First-principles data

Crystal & Symmetry & Theory & Result \\
\hline
CrF$_6$Ir & R$\bar{3}$ & r²SCAN+U & size of the Ir NMR quadrupolar coupling C$_Q$ 28.8 MHz; highest zero-field quadrupole resonance frequency of the Ir nuclei 14.4 MHz \\
La5Ir2Au & I4/mcm & DFT (r2SCAN) & size of the Au NMR quadrupolar coupling C$_Q$ 136 MHz; highest zero-field quadrupole resonance frequency of the Au nuclei 67.9 MHz \\
Ba$_2$MnPt$_3$Sb$_4$ & P$\bar{4}$m2 & r²SCAN+rVV10 & size of the Mn NMR quadrupolar coupling C$_Q$ 1.45 MHz; highest zero-field quadrupole resonance frequency of the Mn nuclei 0.436 MHz \\
IrLa$_6$Pt$_2$Ru & R3 & DFT (r2SCAN) & size of the Ir NMR quadrupolar coupling C$_Q$ 83.6 MHz; highest zero-field quadrupole resonance frequency of the Ir nuclei 41.8 MHz \\
Au$_2$CoLa$_7$ & C2/c & DFT (r2SCAN) & size of the Au NMR quadrupolar coupling C$_Q$ 220 MHz; highest zero-field quadrupole resonance frequency of the Au nuclei 113 MHz \\
Au$_2$Bi$_6$Pd & P2$_1$/c & r²SCAN+rVV10 & size of the Au NMR quadrupolar coupling C$_Q$ 119 MHz; highest zero-field quadrupole resonance frequency of the Au nuclei 61.5 MHz \\
FeIrO$_6$Sn & P$\bar{3}$1c & r²SCAN+U & size of the Ir NMR quadrupolar coupling C$_Q$ 193 MHz; highest zero-field quadrupole resonance frequency of the Ir nuclei 96.6 MHz \\
La6Ir2Pt & P-31m & DFT (r2SCAN) & size of the Ir NMR quadrupolar coupling C$_Q$ 55.7 MHz; highest zero-field quadrupole resonance frequency of the Ir nuclei 27.8 MHz; electric field gradient V$_{zz}$ at Pt 4.56 ×10²¹ V/m²; Pt-site field-gradient asymmetry parameter 0.00 \\
AuKSe$_2$ & P4/mbm & r²SCAN+rVV10 & size of the Au NMR quadrupolar coupling C$_Q$ 291 MHz; highest zero-field quadrupole resonance frequency of the Au nuclei 149 MHz \\
PtAgAu & P3m1 & DFT (r2SCAN) & size of the Au NMR quadrupolar coupling C$_Q$ 16.6 MHz; highest zero-field quadrupole resonance frequency of the Au nuclei 8.30 MHz \\
AuBr$_2$Cl$_2$K$_2$ & Fmmm & r²SCAN+rVV10 & size of the Au NMR quadrupolar coupling C$_Q$ 283 MHz; highest zero-field quadrupole resonance frequency of the Au nuclei 142 MHz \\
BiIrO$_6$Pd & P4$_2$nm & DFT (r2SCAN) & size of the Ir NMR quadrupolar coupling C$_Q$ 444 MHz; highest zero-field quadrupole resonance frequency of the Ir nuclei 246 MHz \\